DFT results

[MS2] MoMnN2 in P-6m2 (remark: not the ground state): net spin moment = 0.8 Bohr magnetons per atom
[r2SCAN meta-GGA] Gd2O3 in P-4m2: net spin moment = 2.8 Bohr magnetons per atom
[r²SCAN+rVV10] NiCo4Hf5 in P4/mmm: net spin moment = 0.3 Bohr magnetons per atom
[DFT-LDA] VHf3CN3 in Amm2: net spin moment = 0.0 Bohr magnetons per atom
[DFT (PBEsol)] cesium hexachloromolybdate(IV) in Fm-3m: net spin moment = 0.2 Bohr magnetons per atom
[r2SCAN meta-GGA] MnCdSeTe in Cm, +0.75% uniaxial strain along [100]: net spin moment = 0.0 Bohr magnetons per atom
[r2SCAN meta-GGA] Ni6CoMn in Pmm2: net spin moment = 1.2 Bohr magnetons per atom
[r2SCAN meta-GGA] MnNa5O5 in C2/c, spins ferromagnetic: net spin moment = 0.2 Bohr magnetons per atom